Simulation summary

| Compound | Symmetry | Case | Functional | Remark | Result |
|---|---|---|---|---|---|
| gas-phase dissociative ionization e⁻ + ZnMe(SiH3) → Zn(SiH3)⁺ + CH3 + 2 e⁻ | - | - | B2GP-PLYP-D3(BJ)//ωB97X-D3(BJ) | not checked against measurements | E<sub>th</sub> (thermochemical, 0 K) 9.73 eV |
| hafnon (HfSiO<sub>4</sub>) | - | Si-site vacancy, total spin moment of 1 μB in the -3 charge state and 0 μB in the -4 charge state, with a metastable structure in the -3 charge state | HISS | one charge is never the lowest (negative U); an unsure charge correction | mass-weighted atomic displacement between the relaxed -3 and -4 charge states 3.42 amu^½ Å; largest atomic displacement between the -3 and -4 charge states 0.18 angstrom |
| tetragonal GeO<sub>2</sub> | - | Ge-site Y | DD-RSH-CAM | this charge state isn't settled | nearest-neighbour distance d<sub>NN</sub> of Y (neighbour: O), charge +1 2.02 angstrom; displacement of Y from the lattice site in charge state +1 0.53 angstrom; nearest-neighbour distance d<sub>NN</sub> of Y (neighbour: O), charge 0 2.04 angstrom; displacement of Y from the lattice site in charge state 0 0.28 angstrom; nearest-neighbour distance d<sub>NN</sub> of Y (neighbour: O), charge -1 2.11 angstrom; displacement of Y from the lattice site in charge state -1 0.09 angstrom |
| gas-phase reaction Ti(NMe2)(OMe)3 → Ti(NMe2)(OMe)2 + OMe | - | - | a collision-limit estimate on ωB97M-V//PBE0-D3(BJ) | not checked against measurements; unsure, as CCSD(T) disagrees | upper limit of log10 k∞ (k∞ in s⁻¹) at 200 °C -23.0; upper limit of log10 k∞ (k∞ in s⁻¹) at 300 °C -15.7; upper limit of log10 k∞ (k∞ in s⁻¹) at 400 °C -10.5 |
| amorphous In-Ga-Zn oxide (In:Ga:Zn = 3:2:1) | - | In atom (bonded to 6 O at 2.10 to 2.45 Å), defect-free, quenched sample 2 | r2SCAN with semicore states | such values missed their lab check, which had only other elements; a learned potential made the glass | C_Q(¹¹⁵In) -259 MHz |
| the gas-phase ion-pair formation e⁻ + HCOF → HCO⁺ + F⁻ + e⁻ | - | - | B2GP-PLYP-D3(BJ)//ωB97X-D3(BJ) | not checked against measurements | E<sub>th</sub> (thermochemical, 0 K) 9.88 eV |
| an isolated pair of neutral Mg and Cd atoms | - | lowest electronic state found, relative to the separate atoms | scalar-relativistic CCSD(T) | not checked against measurements | interatomic potential at 1.8 Å 5.747 eV; interatomic potential at 2 Å 3.163 eV; interatomic potential at 2.2 Å 1.734 eV; interatomic potential at 2.4 Å 0.937 eV; interatomic potential at 2.6 Å 0.495 eV; interatomic potential at 2.8 Å 0.253 eV |
| Σ15 (5-12)[11-2] symmetric tilt grain boundary in bcc W | - | - | PBEsol + Landauer transport | the same calculation in r2SCAN missed its lab check | ASR (area-specific resistance) 1.27 fΩ m²; ⟨R⟩, average electron reflection probability 54.5 %; Landauer G/A 0.4289 ×10¹⁵ S/m² |
| amorphous Al2O3 | - | reaction Al-O + NH3 → Al-NH2 + H-O of one molecule with one Al-O bond, at one 1.91 Å bond picked as typical, with the attacked Al bonded to 5 O, and the leaving O to 4 Al at angles of 91°, 92° and 156° to the bond | r2SCAN+rVV10 | this method missed its lab check on reaction energies; a learned potential made the glass; other bonds change too; the search is unsure in glasses with a metal; the attacked bond doesn't fully break | reaction energy relative to the gas-phase molecule and the pristine glass (negative = exothermic) 2.22 eV |
| Hf(NMe2)4 adsorbed on TiN(111), with a full layer of NH in the places of the next N | - | molecular adsorption, coverage 0.68 nm⁻² | r2SCAN+rVV10 | an idealized termination | net Bader charge of the adsorbate 0.02 e; work function change upon adsorption 0.03 eV |
| dissociative ionization of gas-phase BF<sub>2</sub>(OH) by electron impact to give BF(OH)⁺ + F + 2e⁻ | - | - | B2GP-PLYP-D3(BJ)//ωB97X-D3(BJ) | not checked against measurements | E<sub>th</sub> (thermochemical, 0 K) 14.79 eV |
| a shorted capacitor of polar (Pca21) ZrO2 (001) between Ti(0001) electrodes | - | 8 cation planes thick, hcp Ti strained to fit the film, abrupt single-domain model, polarization counted from cubic fluorite | r2SCAN+rVV10 | not checked against measurements; the film became distorted at an interface | E<sub>z</sub> in the film (+z along the out-of-plane polarization) -0.5 MV/cm |
| F-terminated Si<sub>0.5</sub>Ge<sub>0.5</sub>(100)-(2×1) surface with one F per dimer atom | - | etch step (*Si)2GeF2 → the surface without it + GeF2(g) (GeF2 leaving; once the site has reacted with 1 F2), initial Ge site coordination: 2 F at 1.72/1.77 Å + 2 Si at 2.39/2.40 Å, A<sub>cell</sub> = 1.22 nm² | r2SCAN+rVV10 | not checked against measurements; one random arrangement of the alloy | reaction energy with the adsorbed products as the final state 1.65 eV |
| transition state of the gas-phase reaction Hf(CH3O)3Cp + SiH(NH2)3 → HfH(CH3O)2Cp + Si(NH2)3(OCH3) | - | singlet path; second reactant: a molecular model of a hydride on nitride; surface modeled: silicon nitride | ωB97X-D3(BJ) | another of the model's groups binds in the highest saddle, which may lie too low | Si···O separation in the nascent bond 1.80 angstrom; BO_Mayer(Si–O) of the forming bond 0.73 |
| the reaction Al(N(CH3)2)F* → Al(N(CH3)2)* + F* on Al-terminated γ-TiAl(110) | - | - | optB88-vdW//rev-vdW-DF2 | this method puts whole depositions too far uphill | reaction energy with each species adsorbed separately 0.81 eV |
| wurtzite CdS | - | Cd-site W | r2SCAN+rVV10 with HSE06 band edges | spin-orbit coupling matters here, and is left out; less sure for a partly filled d or f shell | (+2/+1) defect level above the top of the valence band 1.79 eV; (+2/+1) defect level below the bottom of the conduction band 0.44 eV |
| reaction Ti(CH3CH(CH3)O)4(g) + 2 SiH3N(CH3)2(g) → TiSi2(s) + 4 CH3C(CH3)O(g) + 2 CH3NCH2(g) + 6 H2(g) | - | - | optB88-vdW//rev-vdW-DF2 | this method missed its lab check, putting depositions too far uphill | electronic reaction energy ΔE<sub>r</sub> 8.70 eV; reaction free energy at 200 °C with each gas at 1 bar 1.51 eV; reaction free energy at 300 °C with each gas at 1 bar 0.26 eV; reaction free energy at 400 °C with each gas at 1 bar -1.00 eV |
| Al<sub>2</sub>Cu | I4/mcm, no. 140 | free-standing wire, 1 nm across and running along [100],, 33 atoms per unit cell, composition Al<sub>22</sub>Cu<sub>11</sub> | r²SCAN | not checked against measurements; partly reconstructed from the ideal cut | energy per atom relative to the bulk crystal at 0 K 0.515 eV/atom; excess energy per unit nominal surface area at 0 K 1.44 J m⁻² |
| two-atom system of uncharged B and Al in free space | - | lowest state identified, spin-unrestricted SCF | scalar-relativistic MP2 | unlike r2SCAN's | net unpaired electron count at an internuclear distance of 0.7 Å 0.00; net unpaired electron count at an internuclear distance of 0.8 Å 0.00; net unpaired electron count at an internuclear distance of 0.9 Å 0.00 |
| Mo((CH3)3CN)2(N(CH3)2)2 adsorbed on Mo(110) precovered with 1.7 N(CH3)2 per nm² | - | slab cell with a surface area of 1.75 nm² | rev-vdW-DF2 | this method missed its lab check on clean surfaces | binding energy to the surface (negative if bound) -4.08 eV; coverage-induced change in adsorption energy from the clean surface (positive if weaker) 0.60 eV |
| aqueous half-reaction [FeF(H2O)5]²⁺ + e⁻ ⇌ [FeF(H2O)5]⁺ | - | - | ωB97M-V/SMD//B3LYP-D4 with no outer waters and a literature proton hydration energy | this method missed its lab check; the method's mean absolute error on like measurements is 0.49 V | E°_red (vs. SHE) 1.38 V |
| otherwise H-covered 4H-SiC(0001) with bilayer steps | - | reaction GeH4(g) → GeH3* + H* (dissociative adsorption; GeH3 goes to the C atom and H to the Si atom) at an atom of a step's edge and a top atom bonded to it (bare C and bare Si), 2.62 nm² cell | transition-state theory on r2SCAN+rVV10 | this method missed its lab check on barriers | log10 of the rate in s⁻¹ per unoccupied site for gas-phase reactant at 1 Torr crossing the barrier at 1100 °C 3.0; log10 of the rate in s⁻¹ per unoccupied site for gas-phase reactant at 1 Torr crossing the barrier at 1350 °C 3.0; log10 of the rate in s⁻¹ per unoccupied site for gas-phase reactant at 1 Torr crossing the barrier at 1600 °C 3.1; common logarithm of the rate constant in s⁻¹ for the adsorbed reactant to cross the barrier at 1100 °C 10.6; common logarithm of the rate constant in s⁻¹ for the adsorbed reactant to cross the barrier at 1350 °C 10.8 |
| tetragonal P42/nmc phase of Hf<sub>0.5</sub>Zr<sub>0.5</sub>O<sub>2</sub> with Al (6.25% of cation sites) and Ge (3.12% of cation sites), charge-balanced by vacancies on 1.56% of the O sublattice | - | zero external stress, random alloy modelled by one Zr<sub>15</sub>Hf<sub>14</sub>Al<sub>2</sub>GeO<sub>63</sub> SQS | PBEsol | the same calculation in r2SCAN+rVV10 missed its lab check; the tetragonal cell is distorted, and is tetragonal only on average | average clamped static dielectric constant 29.7; lowest principal low-frequency permittivity at constant strain, electronic plus ionic 20.8; intermediate principal static dielectric constant at constant strain 32.8; highest principal static k value at fixed strain 35.4 |
| a-InGaZnO<sub>4</sub> (low density, 5.24 g/cc) | - | O atom (bonded to 2 In and 1 Zn; 2.01 Å from the defect) at an O vacancy holding one H (charge +1; as H on metal; the missing O was bonded to 2 In, 1 Ga and 1 Zn; nearest metals Ga at 1.8 Å, Zn at 2.0 Å, In at 2.5 Å, In at 3.1 Å and In at 3.7 Å) | LAK on r2SCAN geometries | such values missed their lab check; a learned potential made the glass | ¹⁷O quadrupole coupling C_Q (eQV_zz/h) 4.76 MHz |
| gaseous InCl2(dmae) | - | name: dichloro(2-dimethylaminoethoxo)indium | binary-encounter-Bethe (BEB) theory on Hartree-Fock orbitals with an ωB97M-V threshold | not checked against measurements | electron-impact total ionization cross section (TICS) at 10 eV 0.0489 Å²; electron-impact total ionization cross section (TICS) at 12 eV 0.327 Å²; electron-impact total ionization cross section (TICS) at 15 eV 2.34 Å²; electron-impact total ionization cross section (TICS) at 20 eV 6.90 Å²; electron-impact total ionization cross section (TICS) at 30 eV 14.0 Å²; electron-impact total ionization cross section (TICS) at 50 eV 20.6 Å² |
| MoN | Pnma, no. 62 | Mo-site Co | optB86b-vdW on r2SCAN geometries | not checked against measurements; the perfect host can distort, which makes this less sure | solution energy of Co relative to bulk Co and bulk Mo 1.59 eV |
| reaction Ir(cod)Cp(g) + 26 HCOOH(g) → Ir(s) + 39 CO(g) + 43/2 H2(g) + 13 H2O(g) | - | cod: 1,5-cyclooctadiene | r2SCAN+rVV10//rev-vdW-DF2 | this method missed its lab check, putting depositions too far uphill | electronic reaction energy ΔE<sub>r</sub> 45.11 eV; reaction free energy at 200 °C with each gas at 1 bar 6.79 eV; reaction free energy at 300 °C with each gas at 1 bar 0.17 eV; reaction free energy at 400 °C with each gas at 1 bar -6.46 eV |
| bixbyite In2O3 | Ia-3 | Na on In's site, C2-symmetric In site, neutral | r²SCAN | - | Na displacement from the ideal lattice site 0.23 angstrom |
| m-HfO<sub>2</sub> | - | C interstitial, total spin moment of 0 μB in the 0 charge state and 1 μB in the -1 charge state, with a metastable structure in the 0 charge state | HSE06 | one charge is never the lowest (negative U); such values missed their lab check | Franck–Condon shift d<sub>FC</sub> in charge state 0, from the geometry of charge state -1 1.53 eV; S<sub>HR</sub> in charge state 0, from the geometry of charge state -1 46; 1D effective phonon energy ħΩ, charge 0, 0/-1 CCD 30 meV; Franck–Condon shift d<sub>FC</sub> in charge state -1, from the geometry of charge state 0 1.49 eV; S<sub>HR</sub> in charge state -1, from the geometry of charge state 0 39; 1D effective phonon energy ħΩ, charge -1, 0/-1 CCD 34 meV |
| one Al atom on free-standing pristine monolayer GaS | - | where it lands | r2SCAN+rVV10 | - | electrons lost by Al according to Bader charge analysis 0.80 e; Hirshfeld magnetic moment of Al 0.15 μ_B; N↑ − N↓ 1 μ_B; shortest Al–S distance d<sub>min</sub> 2.69 angstrom |
| 2H-MoS<sub>2</sub> | - | Mo-site C | HSE06 | - | ZPL of the conduction-band-to-defect transition (initial charge state 0) 0.98 eV; relaxation energy for electron capture in charge state 0 0.08 eV; average phonon energy for electron capture in charge state 0 32 meV; lower limit on the Huang–Rhys factor for electron capture by a center of charge 0 2.6; classical electron capture barrier ΔE<sub>b</sub> (initial charge 0) 2.42 eV; peak photon energy emitted if electron capture by the 0 charge state is radiative 0.89 eV |
| a-SiO<sub>2</sub> with a surface OH coverage of 4.1 per nm² | - | bis(ethylcyclopentadienyl)ruthenium adsorbed on a full inhibitor layer of hexamethyldisilazane (bound by SiMe3(NHSiMe3) + H* → SiC3H9* + SiC3H11N; 2.8 per nm²), less one molecule per cell,, in-plane cell area 1.45 nm² | r2SCAN+rVV10 | not checked against measurements; one patch of a glass that a learned potential made; the slab has a lower form | molecular adsorption energy, E(surface + molecule) − E(surface) − E(molecule) -0.74 eV |